Simulation summary

When the band of the antisymmetric C-H stretch of CH3 bonded to O (4 modes per cell) at the reacting site after the step O-H* + SiPh(OMe)3 → O-SiPh(OMe)2* + MeOH on amorphous SiO2 with 4.1 OH/nm² (supercell cross-section 1.5 nm²) is calculated with r2SCAN+rVV10 (remark: one small patch, and a learned potential made the glass; the product may have lower forms), the mean length of the stretching bonds is 1.092 Å and the Cartesian force constant between the bond's two atoms (along the bond) is 30.1 eV/Å².
When a C atom (in C5H15N2Si; bonded to 3 H and N; one of 4 alike) of reacted SiMe2(NMe2)2 (split into C5H15N2Si (on W) and CH3 (on W)) on adsorbate-free W (110) facet (0.88 nm⁻² coverage) is calculated with RPBE ΔSCF on r2SCAN+rVV10 geometries (remark: not checked against measurements; other products may be lower; the hole is probably overscreened in this small cell; a charge-transfer final state, so the main line may lie higher), the core-level C 1s binding-energy shift (relative to C bonded to 3 H and N in gaseous SiMe2(NMe2)2, after adding the adsorbate-free surface's work function) is -0.13 eV.
When As on the Zn site (As_Zn) in wurtzite zinc oxide (best-case growth conditions for incorporation, μ_As = 0 eV and μ_Zn = -1 eV with the elemental standard states as zero) is calculated with r2SCAN with HSE06 band edges (remark: not checked against measurements), the formation energy with Fermi level at valence band top (charge +2) is -1.79 eV and the formation energy with Fermi level at valence band top (charge +1) is -0.49 eV.
When an O atom (neighbours Ga at 1.79 Å (which has 3 O), Zn at 1.96 Å (4 O), Zn at 2.00 Å (4 O); 2.65 Å from the defect) at an O vacancy (charge +1; the missing O was bonded to 2 Ga and 1 Zn; nearest metals Ga at 1.6 Å, Ga at 2.0 Å, Zn at 2.3 Å, Zn at 3.5 Å and Ga at 3.6 Å) in amorphous In-Ga-Zn oxide (In:Ga:Zn = 1:1:2) is calculated with LAK on r2SCAN geometries (remark: not checked against measurements; a learned potential made the glass; this form is never the stable one in HSE06), the isotropic ¹⁷O hyperfine coupling is -37.4 MHz, the principal ¹⁷O hyperfine value (smallest in size) is -24.0 MHz, the principal ¹⁷O hyperfine value (middle in size) is -24.6 MHz and the principal ¹⁷O hyperfine value (largest in size) is -63.5 MHz.
We ran r2SCAN+rVV10 on a periodic (001) heterostructure of rutile-structured TiO2 and SnO2 (3 and 3 cation planes in turn, stress-free, space group Amm2) (remark: not checked against measurements) and found that its calculated band gap is 2.4 eV.
When bis(cyclopentadienyl)ruthenium adsorbed on a full inhibitor layer of butanal (bound by butanal → C4H8O*; 0.9 per nm²) on amorphous Si3N4 with 4.3 NH2 and 4.3 NH per nm² (1.16 nm² cell) is calculated with transition-state theory on HSE06-D3(BJ)//r2SCAN+rVV10 (remark: not checked against measurements; one patch of a glass that a learned potential made; the slab has a lower form; with estimated vibrations), the Arrhenius activation energy of molecular desorption (250 °C) is 0.88 eV, the log10 of the rate constant of molecular desorption in s⁻¹ (150 °C) is 5.8, the log10 of the rate constant of molecular desorption in s⁻¹ (250 °C) is 7.8 and the log10 of the rate constant of molecular desorption in s⁻¹ (350 °C) is 9.2.
When cyclo[C(CH(CH3)2)CHCHC(CH2)CHCH] adsorbed on Ru(0001) is calculated with r2SCAN+rVV10//rev-vdW-DF2 (remark: the same calculation in rev-vdW-DF2 missed its lab check), the formation energy (against CH4(g) and H2(g)) is 6.70 eV.
When HfO2 (polar orthorhombic Pca2₁) doped with Nd on 6.25% of the cation sublattice and charge-balanced by vacancies on 1.56% of O sites (zero external stress, random alloy modelled by one Hf30Nd2O63 SQS) is calculated with r2SCAN+rVV10, the volume per cation site is 33.68 Å³ and the mean polar displacement of the anions from their fluorite sites is 0.276 Å.
We ran rev-vdW-DF2//r2SCAN+rVV10 on SiH3Cl adsorbed on hydroxylated α-Al2O3(0001), with 15.3 bridging OH per nm² (coverage 0.73 per nm², intact) (remark: not checked against measurements) and found that its adsorption energy (negative if bound) is -0.40 eV.
We ran rev-vdW-DF2//r2SCAN+rVV10 on C2H6 on bare beta-Ga2O3(010) (coverage 0.73 × 10¹⁴ cm⁻², molecular state) (remark: the surface is metastable, as it has a lower form) and found that its adsorption energy (negative if bound) is -0.42 eV.
When dissociative electron attachment to gas-phase GeFBr2 yielding Br⁻ and GeFBr is calculated with CCSD(T)//ωB97X-D3(BJ) (remark: not checked against measurements), the thermochemical threshold energy at 0 K is -2.00 eV.
We ran ωB97M-V/C-PCM//B3LYP-D4 on the aqueous Si(NHSiH3)(OSiH3)(OH)-OSiH3 + HF + H3O⁺ reaction (Si–O cleavage, silicon oxynitride cluster model) (associative route in 1 M pre-associated etchant with 3 extra explicit solvent waters, an alternative to the lowest-lying route located) (remark: this method missed its lab check) and found that its Gibbs energy barrier at 25 °C (largest rise from the reactants or any minimum reached first) is 45.7 kJ/mol.
We ran r2SCAN+rVV10//rev-vdW-DF2 on the reaction TaCp(NH)(CO)2* → TaCp(NH)(CO)* + CO* on N-terminated ε-TaN(10-11) (remark: this method puts whole depositions too far uphill) and found that its reaction energy (each species adsorbed separately) is -0.08 eV.
We ran HSE06 hybrid DFT on O at an interstitial site in amorphous In-Ga-Zn oxide (In:Ga:Zn = 3:1:2 at. ratio) (peroxide site, bond lengths at q = 0: O(1)–Ga 1.86 Å, O(1)–In 2.27 Å, O(2)–Zn 2.02 Å, O(2)–In 2.32 Å) (remark: a learned potential made the glass; not checked against measurements, and a related check on crystals missed; a single hole may be bound too weakly; one site in one model) and found that its effective correlation energy U is -0.95 eV.
When an N atom (bonded to 2 H and C, and to Hf of the surface; donating an H bond to O) of intact adsorbed aniline on OH-terminated m-HfO2(-111) (terminal OH: 2.3 nm⁻², bridging OH: 2.3 nm⁻²) (0.76 nm⁻² coverage) is calculated with HSE06 ΔSCF on r2SCAN+rVV10 geometries (remark: not checked against measurements), the core-level N 1s binding-energy shift (relative to N bonded to 2 H and C in gaseous aniline) is -0.40 eV.
When Ge3Y [Cmcm, orthorhombic] (r2SCAN-relaxed structure, c < a < b) is calculated with r2SCAN meta-GGA, the mean Fermi velocity is 9.13 ×10⁵ m/s.
When an O atom (bonded to 3 In and 1 Zn; 3.55 Å from the defect) at interstitial H (charge -1; as a hydroxyl; nearest metals Zn at 2.4 Å, In at 2.6 Å, In at 2.6 Å, Zn at 2.8 Å and In at 3.2 Å) in amorphous InGaZnO4 is calculated with HSE06 on r2SCAN geometries (remark: such values missed their lab check; a learned potential made the glass; it may ionize in a larger cell; metals trap two of the electrons, and in HSE06 such forms are almost never as stable as charge +1; includes a lasting rearrangement of the glass; the sign means little, as η is near 1), the quadrupole coupling C_Q of ¹⁷O is -2.31 MHz.
We ran RPBE//rev-vdW-DF2 on HfH/HfN(100) with mixed Hf/N termination (remark: the same calculation in rev-vdW-DF2 missed its lab check) and found that its formation energy (against Hf(s) and H2(g)) is 1.47 eV.
We ran ωB97M-V//r2SCAN+rVV10 on Sn(NMe2)4 adsorbed on bare Si(100), with buckled dimers (p(2×2)) (coverage 0.85 × 10¹⁴ cm⁻², molecular state) (remark: the same calculation in r2SCAN+rVV10 missed its lab check; at best metastable, as a reacted form is lower in r2SCAN+rVV10) and found that its adsorption energy (negative if bound) is -1.97 eV.
We ran r2SCAN on r2SCAN+rVV10 geometries on reacted MeSO3H (split into CH3O3S (on Zr) and H (on O)) on hydroxylated monoclinic ZrO2(-111), with 4.5 bridging OH per nm² (coverage 0.75 per nm²) (remark: other products may be lower) and found that its shift of the vacuum level by the adsorbate (relative to the adsorbate-free surface) is -0.38 eV.
When gaseous CuCl(PMe3) (name: chloro(trimethylphosphine)copper) is calculated with binary-encounter-Bethe (BEB) theory on Hartree-Fock orbitals with an ωB97M-V threshold (remark: not checked against measurements; its ionization threshold is unsure; Hartree-Fock's electronic state may differ from DFT's), the peak total electron-impact ionization cross section is 17.2 Å² and the electron energy at the peak of the ionization cross section is 82 eV.
When B4FeSc [Pbam, orthorhombic] (r2SCAN-relaxed structure, c < a < b) is calculated with r2SCAN meta-GGA, the ballistic conductance per area (across the (111) plane) is 0.299 ×10¹⁵ S/m².
When the band of the symmetric Si-C stretch of CH3 bonded to Si (one mode per cell) at the reacting site after the step O-H* + SiMe3(NMe2) → O-SiMe3* + HNMe2 on Ge(100)-(2×1), with one OH and one H on each dimer, and every OH on the same side of the row (1.3 nm² cell) is calculated with GGA-PBEsol (remark: not checked against measurements; the product may have lower forms), the infrared intensity (per cell, field normal to the surface) is 0.1 km/mol.
We ran r2SCAN meta-GGA on an O atom (bonded to 2 In and 2 Ga; 3.36 Å from the defect) at an O vacancy holding one H (charge +1; as H on metal; the missing O was bonded to 2 In and 2 Ga; nearest metals Ga at 1.8 Å, Ga at 2.0 Å, In at 2.3 Å, In at 2.4 Å and Ga at 3.4 Å) in amorphous In-Ga-Zn oxide (In:Ga:Zn = 4:1:1) (remark: not checked against measurements; a learned potential made the glass; without the cell's charged background, about 0.2 eV higher per unit of positive charge; with the core hole its sign may differ) and found that its initial-state O 1s binding-energy shift (relative to its element's mean in the defect-free film) is 0.20 eV and its initial-state O 1s binding-energy shift (relative to the same atom without the defect) is 0.13 eV.